Calculated properties

When wurtzite-structure Zn0.67Mg0.33O with 8.33% cation-site occupancy by lanthanum and 4.17% charge-compensating metal-site vacancies (stress-free, one quasi-random Zn26Mg16La4O48 cell) is calculated with HSE (remark: this method missed its lab check), the calculated E_gap (counting any defect levels) is 3.22 eV. When monoclinic (P21/c) Hf0.5Zr0.5O2 with Y on 12.5% and Ti on 6.25% of cation sites and compensating vacancies on 3.12% of O sites (stress-free, one quasi-random Hf13Zr13Y4Ti2O62 cell) is calculated with HSE06 on r²SCAN+rVV10 geometries (remark: not checked against measurements), the calculated E_gap (counting any defect levels) is 4.58 eV. We ran LDA on w-AlN:B with B at 8.33% of cation sites (stress-free, one quasi-random Al44B4N48 cell) (remark: the same calculation in HSE06 missed its lab check) and found that its calculated E_gap (counting any defect levels) is 4.45 eV. We ran HSE06 on r²SCAN+rVV10 geometries on antipolar orthorhombic (Pbca) Hf0.5Zr0.5O2 co-doped with 12.5 cat.% Ga and 12.5 cat.% Ta (stress-free, one quasi-random Hf12Zr12Ga4Ta4O64 cell) (remark: not checked against measurements) and found that its calculated E_gap (counting any defect levels) is 5.14 eV. We ran HSE on Ce-alloyed polar Pca2₁ Hf0.5Zr0.5O2 with Ce on 6.25% of cation sites (stress-free, one quasi-random Hf15Zr15Ce2O64 cell) (remark: not checked against measurements) and found that its calculated E_gap (counting any defect levels) is 4.11 eV. We ran DD-PBE0 on r²SCAN+rVV10 geometries on the anatase polymorph of TiO2 ((100) film at -3% biaxial strain, space group Imma) (remark: not checked against measurements; its symmetry isn't settled) and found that its calculated E_gap is 3.48 eV. As measured, Ta2O5 (phase not stated) has a band gap of 4.1 eV (approximate value). We ran rev-vdW-DF2 on Ta2O5 (C2/m, monoclinic) (remark: has imaginary modes; on a k-mesh that can miss the band edges) and found that its calculated E_gap is 2.32 eV. We ran HSE on polar orthorhombic HfO2 (space group 29) with cation-site Mn at 9.38% and compensating O vacancies on 4.69% of the O sublattice (stress-free, one quasi-random Hf29Mn3O61 cell) (remark: not checked against measurements; the polar phase is strongly distorted) and found that its calculated E_gap (counting any defect levels) is 3.97 eV. When single-layer MoSe2 capped with one MoSSe layer (Se-Mo-S, S outermost) in AbA-CbC stacking order (sites lettered from the bottom, anions in capitals, strained to a common lattice) is calculated with rev-vdW-DF2 (remark: not checked against measurements), the calculated E_gap is 1.25 eV. We ran HSE06 on r²SCAN+rVV10 geometries on LiTaO3 (space group R3c), 180° domain boundary on (11-20) (the Y wall) (remark: not checked against measurements) and found that its calculated E_gap (of a single domain, on the supercell's k-mesh) is 5.45 eV, its calculated E_gap (with the walls, on the supercell's k-mesh) is 5.11 eV, its upward shift of the valence band top from its single-domain position is 0.06 eV and its conduction band edge relative to a single domain's is -0.29 eV. We ran LDA on perovskite-type SrTiO3 ((001) film at +1% biaxial strain, space group Ima2) (remark: not checked against measurements; its symmetry isn't settled) and found that its calculated E_gap is 2.09 eV. When perovskite-type CaTiO3 ((001) film at 0% biaxial strain, space group Pnma) is calculated with LDA (remark: not checked against measurements), the calculated E_gap is 2.42 eV. When perovskite BaTiO3 with 2 Y substituting for Ti and 1 O vacancy per 8 formula units (lowest arrangement found, stress-free, space group P1) is calculated with GGA-PBEsol (remark: not checked against measurements), the calculated E_gap is 2.80 eV. We ran HSE06 on r²SCAN+rVV10 geometries on polar Pca2₁ ZrO2 with cation-site fractions of 12.5% Lu and 12.5% Nb (stress-free, one quasi-random Zr24Lu4Nb4O64 cell, uniform polarization reversal with oxygen crossing the cation planes, through Pbcm) and found that its calculated E_gap (at the transition state) is 4.57 eV. When monoclinic (P21/c) Hf0.5Zr0.5O2 with Gd on 18.8% of the cation sites and compensating vacancies on 4.69% of the O sites (stress-free, one quasi-random Hf13Zr13Gd6O61 cell) is calculated with HSE (remark: not checked against measurements; 4f levels left out), the calculated E_gap (counting any defect levels) is 5.33 eV. We ran HSE06 on r²SCAN+rVV10 geometries on a superlattice of alternating rutile TiO2 and GeO2 layers in the (100) orientation (1 and 1 cation planes in turn, stress-free, space group Cmmm) (remark: not checked against measurements) and found that its calculated E_gap is 2.93 eV.